Simulation summary

Q: What does r²SCAN+rVV10 give for hexagonal Hf2CsN3 (0001) (P6_3/mmc) (same orientation, cut at a different position) (remark: may be polar)?
A: The surface energy is 2.02 J/m2.

Q: What does r²SCAN give for La2GdAcO6 (P21)?
A: The energy of formation is -3.62 eV/atom.